First-principles data

- initially clean Mo(100) after adsorption of 15.2 N atoms per nm², in-plane supercell area: 0.79 nm2: rev-vdW-DF2//r2SCAN+rVV10 (remark: a rebuilt layer, which a real surface needn't reach; r2SCAN+rVV10 missed its lab check on level shifts; r2SCAN+rVV10's magnetism here may be an artefact) WF 4.30 eV, ΔΦ relative to the unmodified surface -0.06 eV